Simulation summary

Compound, Case, Functional, Remark, "O 1s chemical shift in binding energy, referenced to the average of all O sites in the defect-free film [eV]"
amorphous InGaZnO4, "O atom (neighbours Ga at 1.77 Å (which has 4 O), Ga at 1.85 Å (4 O), Zn at 2.01 Å (4 O); 3.07 Å from the defect) at an O vacancy holding one H (charge +1; as H on metal; the missing O was bonded to 2 Ga and 1 Zn; nearest metals Ga at 1.8 Å, Zn at 1.8 Å, Ga at 2.9 Å, Zn at 3.8 Å and Ga at 3.9 Å)", HSE06 ΔSCF on r²SCAN geometries, "not checked against measurements; a learned potential made the glass; without the cell's charged background, about 0.2 eV higher per unit of positive charge", 0.69